CrTiSe4 (P2/m, no. 10) | r²SCAN | formation energy from the elements -1.0 eV per atom